Formula  Case  Method  Remark  C_Q (e²qQ/h) of ¹¹⁵In [MHz]
amorphous InGaO_x (In/Ga = 1/1)  In atom (bonded to 6 O at 2.14 to 2.23 Å), melt-quench model no. 3, without defects  LAK on r2SCAN geometries  such values missed their lab check, which had only other elements; a learned potential made the glass; the sign means little, as η is near 1  -101